formula, symmetry, system, theory, remark, result
hydroxylated m-HfO₂(001) slab with 7.6 bridge-bonded OH per nm² of surface, -, "surface Hf atom (bonded to 7 O, and to N of the adsorbate; 1.3 Å below the adsorbate-free surface's top heavy atom) beside intact adsorbed N2H4, coverage 0.95 per nm²", r²SCAN on r²SCAN+rVV10 geometries, -, "Hf Bader charge (ground state) 2.66 e; Bader charge on Hf in the core-hole state, including the charge of the hole 2.79 e"
F-43m ZnTe with [I_Te] = 1.1×10²¹ cm⁻³ (6.25% of Te sites), -, "periodic array of neutral dopants, at the undoped r2SCAN+rVV10 lattice, no spin-orbit coupling", TASK on r²SCAN geometries, the same calculation in HSE06 missed its lab check; the sampled k-points may miss some valleys, Fermi level position with respect to the valence band edge (EF − Ev) 3.223 eV; energy upshift ΔE of the fundamental absorption edge 0.696 eV; m*_opt (electrons) 0.314 m_0; bare plasma energy 2.21 eV
HCO(a) → CH(a) + O(a) on the Al-terminated (100) face of NiAl, -, -, harmonic transition-state theory on RPBE//rev-vdW-DF2, -, "log10 kf(200 °C) in s⁻¹ 8.9; log10 kf(300 °C) in s⁻¹ 9.7; log10 kf(400 °C) in s⁻¹ 10.2; log10 of the reverse rate coefficient in s⁻¹ per surface site at 300 °C, for unit coverages of the reacting species -0.9"
intermediate of the gas-phase silylation Ta(N(CH3)2)5 + SiH2Cl2 → Ta(N(CH3)2)4(SiHCl2) + HN(CH3)2, -, "singlet, whose only reacting bonds are the old Ta-N and the new H-N", PW6B95-D3(BJ)//ωB97X-D3(BJ), not checked against measurements, 298 K enthalpy referenced to the isolated reactants 31.7 kJ/mol
short-circuited Mo(110)/wurtzite Al₀.₆₇Sc₀.₃₃N(0001)/Mo(110) capacitor, -, "8 cation planes thick, ordered alloy with zigzag chains of the rarer cation, bcc Mo strained to fit the film, abrupt single-domain model, with 1/3 N removed and 1/3 O added for each outermost cation at its top interface, polarized toward the top interface, at the interface that the polarization points away from", r²SCAN+rVV10, not checked against measurements, density of atomic contacts across the interface between film-side N and electrode-side Mo 19.3 per nm²; minimum distance between N in the film and Mo in the electrode 2.07 Å; mean interfacial bond length between film N and electrode Mo 2.33 Å; density of atomic contacts across the interface between film-side Al and electrode-side Mo 13.3 per nm²; minimum distance between Al in the film and Mo in the electrode 2.66 Å; mean interfacial bond length between film Al and electrode Mo 2.92 Å
amorphous In-Ga-Zn oxide (In:Ga:Zn = 2:3:1), -, "In atom (with a share of the trapped electrons; neighbours O at 2.12, 2.19, 2.24 and 2.45 Å; nearest metal Zn at 2.67 Å; 4.18 Å from the defect) at interstitial H (charge -1; as a hydroxyl; nearest metals Ga at 2.3 Å, In at 2.8 Å, In at 2.8 Å, In at 2.9 Å and Ga at 2.9 Å)", LAK on r²SCAN geometries, "such values missed their lab check, which had only other elements; a learned potential made the glass; metals trap two of the electrons, and in HSE06 such forms are almost never as stable as charge +1; includes a lasting rearrangement of the glass; the sign means little, as η is near 1", nuclear quadrupole interaction constant C_Q(¹¹⁵In) -271 MHz; EFG asymmetry parameter η 1
one In atom on free-standing monolayer 1H-WSe2 with two neighbouring empty Se columns, -, -, rev-vdW-DF2 on r²SCAN+rVV10 geometries, "the same calculation in r2SCAN+rVV10 missed its lab check; the highest hop lies on one face, not in the crossing", energy at the through-sheet saddle point with respect to an adatom on the defect-free sheet -0.20 eV
Ge₄S₃Se, "P1̄, no. 2", "Cu_Ge, an ordered alloy, on the 2i site with 2 S + 1 Se neighbours at a mean 2.48 Å", r²SCAN+rVV10 with HSE06 band edges, less sure for a partly filled d or f shell; this method missed its lab check, (−/0) CTL above the VBM 0.25 eV; (−/0) CTL below the CBM 1.37 eV
GaN, -, "nearest-neighbor F_N–Cd_Ga pair, in its lowest form at each charge", r2SCAN meta-GGA, not checked against measurements, "lowest diagonal component of the elastic dipole tensor in its principal axes, for charge state +1 and a Fermi level at the valence band edge (positive if it swells the crystal) 12.9 eV; intermediate principal component of the defect elastic dipole in charge state +1, Fermi energy at the valence-band maximum, positive for a defect that expands the host 15.6 eV; largest principal value of the elastic dipole tensor in charge state +1 with the Fermi level at the VBM (positive for lattice expansion) 17.0 eV"
amorphous InZnO_x (In/Zn = 2/1), -, "O atom (bonded to 2 In and 2 Zn; 3.51 Å from the defect) at an O vacancy holding one H (charge -1; as H on metal; the missing O was bonded to 3 In and 1 Zn; nearest metals In at 1.9 Å, In at 2.1 Å, In at 2.6 Å, Zn at 2.7 Å and In at 2.9 Å)", r2SCAN meta-GGA, "such values missed their lab check; a learned potential made the glass; it may ionize in a larger cell; metals trap two of the electrons, and in HSE06 such forms are almost never as stable as charge +1; the sign means little, as η is near 1", ¹⁷O C_Q 2.25 MHz; EFG asymmetry parameter η 0.90
HfS2, P-3m1, "1T polytype, in shear on (0001) along [1-100], other stresses relaxed", r²SCAN+rVV10, "the indices depend on the axes' setting, which may be turned 180° about c from the usual one", stored elastic energy under 10.5% shear deformation 4.8 meV/atom; stored elastic energy under 14% shear deformation 6.6 meV/atom
amorphous silicon oxycarbide with 9% C and no H (modelled as Si42C10O64), -, "reaction Si-C + CH3OH → Si-OCH3 + H-C of one molecule with one Si-C bond, at one 1.94 Å bond picked for a low transition state, with the attacked Si bonded to 3 O and 1 C, and the leaving C to 4 Si at angles of 106°, 110° and 114° to the bond, at the transition state", r²SCAN+rVV10, the glass is a bond-switching model, QTAIM charge of the attacked Si center 3.22 e; leaving C Bader charge -2.73 e; Bader charge on the O atom of the molecule -1.33 e; Bader effective charge of the H atom that undergoes transfer 0.63 e
interstitial H in amorphous In-Si oxide (In:Si = 14:1), -, mean over sites, HSE06 hybrid DFT, a learned potential made the glass; not checked against measurements, "lowest single-hop barrier, charge +1, proton hopping to another O 0.63 eV"
the reaction AlFI3* → AlFI2* + I* on Al-terminated D023-ZrAl3(110), -, -, optB88-vdW//rev-vdW-DF2, the same calculation in rev-vdW-DF2 missed its lab check, forward activation barrier from the adsorbed reactant 0.43 eV
zircon-type HfO₄Si, -, "nearest-neighbor N_O–B_Si pair, charge -1, spin 1/2, about Cs symmetry, nucleus: Hf with 7 O at 2.12 to 2.30 Å and 1 N at 2.18 Å, 2.18 Å from the atom with the most spin", PBEsol on HSE06 geometries, -, integrated spin magnetization in the atom's Voronoi volume 0.006 electrons
"hydroxylated α-cristobalite SiO₂(101) (single silanols, 4.9 OH/nm²)", -, "reaction O-Si(SiCl3)Cl2* + N2H4 → O-Si(SiCl3)Cl(NHNH2)* + HCl (co-reactant's ligand exchange; following O-H* + Si2Cl6 → O-Si(SiCl3)Cl2* + HCl; the grafted Si is bonded to one O of the surface; SiCl3 = trichlorosilyl), 1.63 nm² cell", r²SCAN+rVV10, this method missed its lab check on barriers; the saddle covers only part of the step, "reaction barrier with respect to the adsorbed initial state 0.66 eV; relative energy of the TS (separated reactants = 0) -0.41 eV; largest energy rise from any state to any later state along the reaction coordinate, including product desorption 1.09 eV"